Computed values

Compound, Case, Functional, Remark, Ground-state Bader charge of Ru [e], "QTAIM charge of Ru in the presence of the core hole, including the hole's charge [e]"
Ru(0001) slab with an ordered (2×2) overlayer of O adatoms in threefold hcp positions (¼ monolayer), "surface Ru atom (bonded to H, O and 9 Ru, and to C of the adsorbate; 1.0 Å below the adsorbate-free surface's top heavy atom) beside the adsorbed product of the step Pt(MeCp)Me3 → C9H15Pt* + H* (Pt(MeCp)Me3 dissociates at a C-H bond of the ring's methyl), coverage 0.99 × 10¹⁴ cm⁻²", r2SCAN on r2SCAN+rVV10 geometries, the product may have lower forms, 0.35, 0.02
clean RuAl(110) surface, "surface Ru atom (bonded to 6 Al and 4 Ru, and to F of the adsorbate; level with the adsorbate-free surface's top heavy atom; one of 2 alike) beside reacted F2 (split into 2 × F (on Al and Ru)), coverage 1.00 × 10¹⁴ cm⁻²", r2SCAN on r2SCAN+rVV10 geometries, other products may be lower, -1.49, -1.37